* ordered InP₀.₇₅As₀.₂₅ (#160): DFT (r2SCAN) volume 26.4 Å³ per atom
* samarium oxyfluoride (#62): MACE-MPA-0+D3(BJ) (machine-learned potential) volume 13.2 Å³ per atom
* Ru2SnPb3 (Fmm2): hybrid DFT (HSE06) volume 20.8 Å³ per atom
* CaTl2Br4 (C2/m): DFT (PBEsol) volume 33.2 Å³ per atom
* Fe1 K4 O12 Os1 Ru2 (#160): PET-OMat-S (machine-learned potential) volume 12.2 Å³ per atom
* Ir1 Pt8 (#139): PET-OMat-S (machine-learned potential) volume 15.5 Å³ per atom
* Al6 Ca1 Cu4 Sr1 (#191): DFT (r2SCAN) volume 17.4 Å³ per atom
* Al1 Ga1 Mg1 Se3 Te1 (#1): PET-OMat-S (machine-learned potential) volume 28.1 Å³ per atom
* Ge1 Mo1 Si3 W1 (#63): DFT (PBEsol) volume 13.7 Å³ per atom
* Ba1 Cu1 Sb1 Sn1 (#63): PET-MAD-S 1.6 (machine-learned potential) volume 27.4 Å³ per atom
* In1 La5 O12 Sc2 (#1): DFT (PBEsol) volume 15.5 Å³ per atom
* NiCu4Al2 (R3m): DFT (PBEsol) volume 12.2 Å³ per atom